According to HSE06, monoclinic PrCuS2 (P2_1/c) (remark: 4f levels left out) has a theoretical minimum direct band gap of 2.04 eV.
At the rev-vdW-DF2 level, triclinic Si24Se47S (P1) shows a magnetic moment of 0.0 μB/atom.
At the HSE06 level, Cd2ZnTe3 (Imm2) shows a theoretical band gap of 1.7 eV.
At the r²SCAN level, monoclinic Cu2ZrSeS2 (C2/m) shows a theoretical band gap of 0.7 eV.